ruthenium monosilicide in Pm-3m (under a constant hydrostatic pressure of 8 GPa, in shear on (110) along [001], other stresses relaxed, stress and strain counted from the hydrostatic state) was studied in PBEsol (remark: not checked against measurements; in r2SCAN an instability sets in before the peak), where its ideal shear strength τ_max (first peak of true stress vs. strain) equals 20.0 GPa and its engineering shear strain at peak shear stress equals 28 %.

V2AlC in P63/mmc (MAX-phase structure, in shear on (0001) along [2-1-10], other stresses relaxed) was studied in PBEsol (remark: the same calculation in r2SCAN missed its lab check), where its ideal shear strength τ_max (first peak of true stress vs. strain) equals 15.4 GPa.

Within r²SCAN, gallium antimonide in F-43m (in shear on (111) along [-1-12], other stresses relaxed) (remark: this method missed its lab check) is found to have an ideal shear strength τ_max (first peak of true stress vs. strain) of 6.82 GPa and a ratio of ideal shear strength to shear modulus of 0.239.

Within RPBE, potassium tantalate in Pm-3m (cubic perovskite structure, in shear on (110) along [1-10], other stresses relaxed) (remark: the same calculation in r2SCAN missed its lab check; in r2SCAN an instability sets in before the peak) is found to have an ideal shear strength τ_max (first peak of true stress vs. strain) of 25.8 GPa.

titanium dioxide in P42/mnm (rutile-type structure, in shear on (110) along [001], other stresses relaxed) was studied in HSE06 on r2SCAN geometries (remark: the same calculation in r2SCAN missed its lab check; in r2SCAN an instability sets in before the peak), where its ideal shear strength τ_max (estimated at the strain where the r2SCAN stress peaks) equals 23.7 GPa.

Within RPBE, tantalum trialuminide in I4/mmm (D022 structure, in shear on (110) along [1-10], other stresses relaxed) (remark: the same calculation in r2SCAN missed its lab check; in r2SCAN an instability sets in before the peak) is found to have an ideal shear strength τ_max (first peak of true stress vs. strain) of 9.62 GPa.

An ordered alloy with C on 1 of 16 Ge sites in Ge in Fd-3m (neutral Ge15C cell of symmetry F-43m, in shear on (111) along [11-2], other stresses relaxed) was studied in PBEsol (remark: not checked against measurements; earlier instabilities weren't tested), where its ideal shear strength τ_max (first peak of true stress vs. strain) equals 4.26 GPa, its engineering shear strain at peak shear stress equals 21 % and its relative change in theoretical shear strength compared with the undoped material equals -10.1 %.

Ru in P63/mmc (in shear on (0001) along [2-1-10], other stresses relaxed) was studied in r²SCAN (remark: this method missed its lab check; in r2SCAN an instability sets in before the peak), where its ideal shear strength τ_max (first peak of true stress vs. strain) equals 19.7 GPa and its ratio of ideal shear strength to shear modulus equals 0.099.

silicon carbide in P63mc (wurtzite structure, in shear on (0001) along [2-1-10], other stresses relaxed) was studied in RPBE (remark: the same calculation in r2SCAN missed its lab check), where its ideal shear strength τ_max (first peak of true stress vs. strain) equals 31.2 GPa.

Within PBEsol, titanium aluminide in P4/mmm (L10 structure, in shear on (001) along [100], other stresses relaxed) (remark: the same calculation in r2SCAN missed its lab check; in r2SCAN an instability sets in before the peak) is found to have an ideal shear strength τ_max (first peak of true stress vs. strain) of 16.4 GPa.

Within r²SCAN, platinum dialuminide in Fm-3m (fluorite-type structure, under a constant hydrostatic pressure of 4 GPa, in shear on (001) along [110], other stresses relaxed, stress and strain counted from the hydrostatic state) (remark: not checked against measurements; in r2SCAN an instability sets in before the peak; the crystal gives way abruptly) is found to have an ideal shear strength τ_max (first peak of true stress vs. strain) of 12.3 GPa and an engineering shear strain at peak shear stress of 35 %.

Within PBEsol, beryllium telluride in F-43m (in shear on (111) along [11-2], other stresses relaxed) (remark: the same calculation in r2SCAN missed its lab check; another distortion may set in much earlier) is found to have an ideal shear strength τ_max (first peak of true stress vs. strain) of 6.27 GPa.

disilicon dinitride oxide in Cmc21 (sinoite structure, axes c < b < a, in shear on (001) along [010], other stresses relaxed) was studied in RPBE (remark: the same calculation in r2SCAN missed its lab check), where its ideal shear strength τ_max (first peak of true stress vs. strain) equals 21.4 GPa.